Computed values

We ran LAK on r2SCAN geometries on an H atom (neighbours Ga at 1.55 Å (which has 3 O); nearest O at 2.48 and 2.69 Å) at an O vacancy holding two H (charge 0; as two H on metals; the missing O was bonded to 3 Ga; nearest metals Ga at 1.9 Å, Ga at 2.3 Å, Ga at 2.7 Å, Ga at 3.0 Å and Ga at 3.3 Å) in amorphous oxide of In and Ga in the atomic ratio 1:2 (remark: such values missed their lab check, which had only other elements; a learned potential made the glass; includes a lasting rearrangement of the glass) and found that its quadrupole coupling C_Q of ²H is 0.083 MHz and its field-gradient asymmetry η is 0.05.

We ran r2SCAN on an H atom (of a hydroxyl; nearest O at 0.967 and 2.52 Å; its O has Ga at 1.87 Å (which has 4 O), Zn at 2.04 Å (4 O)) at an O vacancy holding two H (charge +2; as one H on metal and a hydroxyl; the missing O was bonded to 2 Ga and 1 Zn; nearest metals Zn at 1.7 Å, Ga at 1.8 Å, Ga at 3.0 Å, Ga at 3.1 Å and Ga at 3.6 Å) in amorphous Ga-Zn oxide (Ga:Zn = 1:1) (remark: such values missed their lab check, which had only other elements; a learned potential made the glass; includes a lasting rearrangement of the glass) and found that its quadrupole coupling C_Q of ²H is 0.300 MHz and its field-gradient asymmetry η is 0.06.

We ran LAK on r2SCAN geometries on an H atom (neighbours Ga at 1.72 Å (which has 4 O), In at 1.90 Å (4 O); nearest O at 2.52 and 2.53 Å) at interstitial H (charge -1; as H on metal; nearest metals Ga at 1.7 Å, In at 1.9 Å, In at 2.9 Å, In at 3.2 Å and Ga at 3.6 Å) in amorphous oxide of In and Ga in the atomic ratio 2:1 (remark: such values missed their lab check, which had only other elements; a learned potential made the glass; usually not the lowest form at this charge) and found that its quadrupole coupling C_Q of ²H is 0.066 MHz and its field-gradient asymmetry η is 0.28.

When an H atom (neighbours Zn at 1.64 Å (which has 2 O), Ga at 1.83 Å (4 O), Zn at 2.20 Å (3 O); nearest O at 2.35 and 2.61 Å) at an O vacancy holding one H (charge -1; as H on metal; the missing O was bonded to 1 Ga and 3 Zn; nearest metals Zn at 1.6 Å, Zn at 2.2 Å, Zn at 2.2 Å, Ga at 2.3 Å and Zn at 3.3 Å) in amorphous oxide of Ga and Zn in the atomic ratio 1:5 is calculated with HSE06 on r2SCAN geometries (remark: such values missed their lab check, which had only other elements; a learned potential made the glass; it may ionize in a larger cell; metals trap two of the electrons, and in HSE06 such forms are almost never as stable as charge +1), the quadrupole coupling C_Q of ²H is 0.064 MHz and the field-gradient asymmetry η is 0.52.

When an H atom (of a hydroxyl; nearest O at 0.983 and 1.95 Å; its O has In at 2.22 Å (which has 6 O), In at 2.25 Å (6 O), In at 2.37 Å (6 O)) at interstitial H (charge +1; as a hydroxyl; nearest metals In at 2.7 Å, In at 2.8 Å, Zn at 2.8 Å, In at 2.9 Å and In at 3.1 Å) in amorphous oxide of In and Zn in the atomic ratio 2:1 is calculated with HSE06 on r2SCAN geometries (remark: such values missed their lab check, which had only other elements; a learned potential made the glass), the quadrupole coupling C_Q of ²H is 0.244 MHz and the field-gradient asymmetry η is 0.03.

When an H atom (neighbours Zn at 1.68 Å (which has 3 O), In at 1.99 Å (4 O); nearest O at 2.80 and 2.90 Å) at an O vacancy holding one H (charge -1; as H on metal; the missing O was bonded to 3 In and 1 Zn; nearest metals In at 1.7 Å, Zn at 1.7 Å, In at 2.1 Å, In at 2.5 Å and Ga at 3.6 Å) in amorphous InGaZnO4 is calculated with r2SCAN (remark: such values missed their lab check, which had only other elements; a learned potential made the glass; it may ionize in a larger cell; metals trap two of the electrons, and in HSE06 such forms are almost never as stable as charge +1), the quadrupole coupling C_Q of ²H is 0.045 MHz and the field-gradient asymmetry η is 0.52.

We ran r2SCAN on an H atom (neighbours Zn at 1.62 Å (which has 3 O), Zn at 1.85 Å (4 O); nearest O at 2.64 and 2.67 Å) at an O vacancy with one H 2.8 Å away (charge -1; as H on metal; the missing O was bonded to 3 Ga; the metals nearest to the vacant site are Ga at 1.5 Å, Ga at 1.6 Å, Ga at 2.5 Å, Zn at 3.3 Å and Zn at 3.7 Å) in amorphous Ga-Zn oxide (Ga:Zn = 1:2) (remark: such values missed their lab check, which had only other elements; a learned potential made the glass; metals trap two of the electrons, and in HSE06 such forms are almost never as stable as charge +1) and found that its quadrupole coupling C_Q of ²H is 0.047 MHz and its field-gradient asymmetry η is 0.61.

When an H atom (of a hydroxyl; nearest O at 1.022 and 1.50 Å; its O has Ga at 2.00 Å (which has 5 O), In at 2.14 Å (6 O)) at interstitial H (charge -1; as a hydroxyl; nearest metals In at 2.3 Å, Ga at 2.5 Å, Ga at 2.6 Å, Ga at 2.7 Å and Zn at 3.0 Å) in amorphous phase of In-Ga-Zn-O with 2:3:1 cation stoichiometry is calculated with LAK on r2SCAN geometries (remark: such values missed their lab check, which had only other elements; a learned potential made the glass; metals trap two of the electrons, and in HSE06 such forms are almost never as stable as charge +1; includes a lasting rearrangement of the glass), the quadrupole coupling C_Q of ²H is 0.138 MHz and the field-gradient asymmetry η is 0.14.